Simulation summary

According to optB88-vdW//rev-vdW-DF2, splitting of CCHC(CC)CHCHCC* into CCHCCHCHCC* and C2* on the (0001) face of ruthenium with preadsorbed oxygen at 7.9 × 10¹⁴ cm⁻² (1.02 nm² cell) (remark: not checked against measurements; the layer rearranges into a higher form than its reference, and a lower one may exist) has a reaction energy with each species adsorbed separately of 0.86 eV.
At the ωB97M-V//r2SCAN+rVV10 level, the reaction O-H* + Hf(MeCp)2Me2 → O-Hf(MeCp)2Me* + CH4 (Hf(MeCp)2Me2 = dimethylbis(methylcyclopentadienyl)hafnium) at a full inhibitor layer of aniline (bound by aniline + OH* → C6H6N* + H2O; 4.2 per nm²), less one molecule per cell, on OH-terminated amorphous HfO2 (6.7 OH nm⁻²) (1.19 nm² cell) (remark: not checked against measurements; a surface atom is drawn up, over an unknown barrier; one patch of a glass that a learned potential made) shows a ΔE, separated reactants → adsorbed products of -0.46 eV and a reaction energy from the separated reactants to the separated products of -0.46 eV.
At the RPBE//r2SCAN+rVV10 level, the reaction O-Sn(NMe2)3* + O → O-Sn(NMe2)2(NMeCH2)* + OH (hydrogen abstraction by a radical; following O-H* + Sn(NMe2)4 → O-Sn(NMe2)3* + HNMe2; the grafted Sn is bonded to one O of the surface) on silanol-terminated SiO2(101) in the α-cristobalite structure, α_OH = 4.9 OH/nm² (single silanols only) (1.63 nm² cell) (remark: not checked against measurements) shows an E_rxn at the most stable site found (separated products vs. separated reactants) of -0.75 eV.
At the r2SCAN on r2SCAN+rVV10 geometries level, the reaction Si-O + H2 → Si-H + H-O of one molecule with one Si-O bond in a-HfSiO4 (at one 1.65 Å bond picked as typical, with the attacked Si bonded to 4 O, and the leaving O to 1 Si and 2 Hf at angles of 95° and 127° to the bond) (remark: the same calculation in r2SCAN+rVV10 missed its lab check on reaction energies; a learned potential made the glass; other bonds change too; the search is unsure in glasses with a metal) shows a net reaction energy E_rxn (reference: molecule in vacuum and empty glass matrix, negative values favorable) of 1.52 eV.